Calculated properties

* BaAgHSe [P4/nmm]: MPB, on r2SCAN with the gap of HSE06 least pitch of two waveguides at 633 nm 674 nm
* NaNbO2 [P6_3/mmc]: MPB, on r2SCAN+rVV10 with the gap of HSE06 least pitch of two waveguides at 633 nm 468 nm
* BaLaNb2O3N3 [Pc]: MPB, on r2SCAN with the gap of HSE06 least pitch of two waveguides at 633 nm 599 nm
* AgThNTe [P4/nmm]: MPB, on r2SCAN with the gap of HSE06 least pitch of two waveguides at 633 nm 460 nm